Simulation summary

TM predicts that Hf3P4V [P3m1, trigonal] (in the Hf3TiP4 lattice) has a magnetic moment of 0.1 μB/atom.